Computed values

Ta<sub>2</sub>NbSi<sub>2</sub> (tantalum niobium silicide) (P4/mbm, No. 127), (100)-oriented surface, 10.0 Å thick film by r2SCAN => work function 4.50 eV
Ti3B2 (P4/mbm) by LDA => N(E) within ~0.4 eV of E<sub>F</sub> 0.981 states/eV per atom
Zr<sub>5</sub>Pb<sub>3</sub>Sb (zirconium lead antimonide) (P6<sub>3</sub>/mcm, No. 193), In-on-Pb substitution (InPb), 1 out of 12 by PBEsol => N(E) within ~0.4 eV of E<sub>F</sub> 0.532 states/eV per atom
Mo3S5Se (P3m1), As substituting for S (site 2 of 5), 1 in 20 by r²SCAN+rVV10 (remark: doubtful) => calculated widest gap in the density of states around E<sub>F</sub> 0.530 eV